Relaxed structures from a DFT study of the aqueous equilibrium [Cr(C4H5O6)(H2O)4]²⁺ ⇌ [Cr(C4H4O6)(H2O)4]⁺ + H⁺; ligand, in any protonation state: L-tartrate

They can include metastable forms and fragments. Learned potentials proposed many of the starting structures.

A dissolved species (4 C, 1 Cr, 15 H and 11 O atoms, charge +2, quartet), relaxed in B3LYP-D4 in a continuum of water:
31
pbc="F F F"
Cr 0.946 -0.268 -1.521
O -0.546 0.678 -0.803
C -0.607 1.5 0.19
O 0.254 2.334 0.476
C -1.865 1.329 1.039
O -1.997 2.363 1.978
C -1.913 -0.063 1.753
O -1.921 -1.112 0.806
C -0.761 -0.233 2.746
O -1.07 0.175 3.962
O 0.332 -0.695 2.458
H -2.731 1.337 0.357
H -2.85 -0.064 2.329
O -0.223 -1.874 -1.237
O 1.776 -0.532 0.269
O 0.233 -0.053 -3.397
O 2.48 -1.308 -2.34
O 1.917 1.489 -1.707
H -1.126 2.784 2.09
H -2.364 -1.883 1.193
H -0.297 0.091 4.557
H -0.831 -1.678 -0.474
H 0.217 -2.72 -1.05
H 2.499 -1.176 0.349
H 1.172 -0.67 1.054
H -0.609 -0.502 -3.593
H 0.138 0.862 -3.718
H 2.378 -1.596 -3.264
H 2.864 -2.057 -1.852
H 1.615 2.079 -0.977
H 2.889 1.461 -1.672

A dissolved species (4 C, 1 Cr, 13 H and 10 O atoms, charge +2, quartet), relaxed in B3LYP-D4 in a continuum of water:
28
pbc="F F F"
Cr -0.525 -0.34 -1.371
O -1.455 1.208 -0.71
C -0.944 1.913 0.254
O -1.47 2.9 0.747
C 0.416 1.416 0.776
O 0.854 0.378 -0.127
C 0.294 0.921 2.223
O -0.665 -0.119 2.277
C 1.657 0.457 2.756
O 2.253 1.001 3.657
O 2.11 -0.609 2.09
H 1.139 2.244 0.741
H -0.016 1.781 2.834
O -1.235 -1.514 0.081
O -2.02 -0.829 -2.604
O 0.293 0.743 -2.869
O 0.542 -1.937 -2.001
H 0.161 0.413 -3.776
H -2.176 -1.752 0.007
H -2.908 -0.494 -2.383
H -0.912 -0.312 3.196
H 1.372 -1.784 -2.484
H 1.237 0.965 -2.785
H 2.991 -0.88 2.416
H -1.098 -1.131 0.991
H -2.122 -1.767 -2.849
H 1.521 -0.215 0.282
H 0.707 -2.656 -1.366

A dissolved species (4 C, 1 Cr, 15 H and 11 O atoms, charge +2, quartet), relaxed in B3LYP-D4 in a continuum of water:
31
pbc="F F F"
Cr 0.35 -0.055 -1.784
O -0.986 0.359 -0.49
C -0.977 1.189 0.497
O -0.419 2.289 0.495
C -1.698 0.659 1.734
O -1.88 1.659 2.699
C -0.95 -0.571 2.349
O -0.891 -1.636 1.421
C 0.452 -0.186 2.828
O 0.475 0.195 4.091
O 1.45 -0.214 2.124
H -2.679 0.275 1.414
H -1.537 -0.863 3.231
O -0.1 -1.95 -1.278
O 1.848 -0.054 -0.468
O -1.039 -0.097 -3.251
O 1.69 -0.547 -3.221
O 0.61 1.918 -2.085
H -1.228 2.364 2.54
H -0.807 -2.47 1.908
H 1.377 0.477 4.346
H -0.363 -1.946 -0.322
H 0.594 -2.623 -1.386
H 2.594 -0.648 -0.658
H 1.63 -0.18 0.502
H -1.785 -0.709 -3.12
H -1.426 0.76 -3.504
H 1.335 -0.927 -4.045
H 2.487 -1.059 -2.995
H 0.369 2.382 -1.245
H 1.506 2.209 -2.329

A dissolved species (4 C, 1 Cr, 15 H and 11 O atoms, charge +2, quartet), relaxed in B3LYP-D4 in a continuum of water:
31
pbc="F F F"
Cr 1.086 -1.32 0.82
O -0.687 -0.848 0.232
C -1.466 0.082 0.682
O -1.543 0.433 1.863
C -2.222 0.834 -0.413
O -2.451 0.042 -1.555
C -1.381 2.089 -0.75
O -0.098 1.777 -1.274
C -2.152 3.044 -1.672
O -1.443 3.626 -2.631
O -3.329 3.293 -1.52
H -3.187 1.171 -0.013
H -1.208 2.654 0.18
O 0.667 -0.709 2.671
O 1.72 0.507 0.299
O 2.979 -1.758 1.377
O 0.545 -3.17 1.405
O 1.423 -2.083 -1.015
H -1.719 -0.593 -1.64
H -0.179 1.171 -2.033
H -0.512 3.326 -2.597
H -0.202 -0.206 2.632
H 1.327 -0.129 3.089
H 2.618 0.582 -0.066
H 1.114 1.032 -0.293
H 3.207 -2.699 1.484
H 3.719 -1.341 0.901
H 0.165 -3.75 0.721
H -0.042 -3.23 2.18
H 2.347 -2.125 -1.32
H 0.904 -1.699 -1.744

A dissolved species with 12 outer waters (4 C, 1 Cr, 39 H and 23 O atoms, charge +2, quartet), relaxed in B3LYP-D4 in a continuum of water:
67
pbc="F F F"
Cr 0.091 0.02 1.208
O -1.802 0.294 0.844
C -2.494 1.365 1.029
O -2.383 2.126 2.001
C -3.427 1.731 -0.127
O -3.89 0.619 -0.85
C -2.66 2.744 -1.014
O -1.499 2.215 -1.624
C -3.586 3.407 -2.042
O -3.032 3.696 -3.215
O -4.739 3.703 -1.807
H -4.297 2.258 0.288
H -2.327 3.569 -0.363
O -0.036 1.17 2.84
O 0.507 1.634 0.044
O 2.054 -0.189 1.548
O -0.299 -1.559 2.37
O 0.178 -1.188 -0.402
H -3.179 -0.046 -0.967
H -1.7 1.481 -2.265
H -2.097 3.404 -3.226
H -0.885 1.68 2.771
H 0.709 1.828 3.002
H 1.406 1.575 -0.378
H -0.173 1.822 -0.664
H 2.313 -1.085 1.913
H 2.644 0.084 0.805
H 0.532 -2.063 2.595
H -0.955 -2.219 1.987
H 0.851 -0.995 -1.115
H -0.708 -1.283 -0.877
O 2.485 -4.771 1.229
H 3.273 -4.773 0.665
H 1.731 -4.57 0.623
O 0.712 4.255 1.134
H 0.586 3.381 0.706
H 1.25 4.765 0.509
O 2.984 0.984 -0.695
H 2.799 0.352 -1.433
H 3.757 1.511 -0.947
O 1.835 2.976 3.261
H 1.575 3.571 2.515
H 2.719 2.65 3.031
O 2.171 -2.522 2.712
H 2.584 -2.593 3.606
H 2.372 -3.357 2.217
O 1.936 -0.816 -2.381
H 2.394 -1.631 -2.637
H 1.549 -0.445 -3.212
O 0.283 -3.998 -0.221
H 0.383 -3.024 -0.31
H 0.183 -4.33 -1.126
O -1.741 0.386 -3.584
H -0.866 0.378 -4.044
H -2.407 0.585 -4.259
O -1.934 -3.351 1.319
H -1.278 -3.736 0.694
H -2.589 -2.911 0.755
O -2.096 -1.43 -1.667
H -1.996 -0.913 -2.506
H -2.381 -2.321 -1.916
O 0.789 0.298 -4.615
H 0.886 -0.228 -5.426
H 1.163 1.167 -4.833
O 3.312 -2.684 5.197
H 2.649 -2.769 5.901
H 3.809 -1.883 5.428

A dissolved species with 12 outer waters (4 C, 1 Cr, 37 H and 22 O atoms, charge +2, quartet), relaxed in B3LYP-D4 in a continuum of water:
64
pbc="F F F"
Cr 0.071 0.217 -1.048
O -0.835 1.916 -0.639
C -0.439 2.604 0.38
O -0.939 3.674 0.729
C 0.701 1.982 1.191
O 1.177 0.824 0.499
C 0.202 1.574 2.591
O -0.865 0.659 2.519
C 1.386 1.022 3.39
O 2.409 1.673 3.529
O 1.198 -0.175 3.902
H 1.511 2.718 1.285
H -0.11 2.494 3.112
O -1.094 -0.752 0.294
O -1.213 -0.221 -2.496
O 1.302 1.132 -2.306
O 1.157 -1.43 -1.291
H 1.219 2.127 -2.354
H -2.028 -0.836 0.04
H -2.071 0.282 -2.408
H -1.737 1.129 2.675
H 1.166 -1.852 -2.197
H 1.337 0.767 -3.242
H 2.011 -0.498 4.425
H -1.072 -0.308 1.194
H -1.424 -1.183 -2.685
H 2.199 0.811 0.42
H 1.004 -2.162 -0.622
O 0.972 -2.487 -3.723
H 1.46 -3.288 -3.964
H 0.02 -2.743 -3.638
O -0.01 -2.561 2.918
H -0.977 -2.495 2.943
H 0.307 -1.672 3.176
O -3.18 1.852 2.936
H -3.451 2.415 2.168
H -3.892 1.204 3.048
O -3.704 3.537 0.835
H -4.069 3.111 0.043
H -2.753 3.679 0.63
O -3.233 1.452 -1.983
H -3.919 1.077 -1.409
H -2.593 1.873 -1.372
O 0.696 -3.363 0.447
H 1.39 -4.032 0.548
H 0.475 -3.05 1.367
O 3.192 -1.118 5.275
H 3.895 -0.465 5.424
H 3.628 -1.851 4.809
O -1.625 -2.765 -3.044
H -2.382 -3.001 -3.601
H -1.692 -3.316 -2.213
O -1.677 -4.107 -0.733
H -1.719 -5.072 -0.813
H -0.813 -3.919 -0.291
O 1.364 0.049 -4.704
H 2.225 0.124 -5.143
H 1.268 -0.907 -4.478
O 1.112 3.78 -2.309
H 1.409 4.216 -3.124
H 0.185 4.05 -2.208
O 3.717 0.83 0.331
H 4.112 0.662 1.202
H 4.038 0.111 -0.237
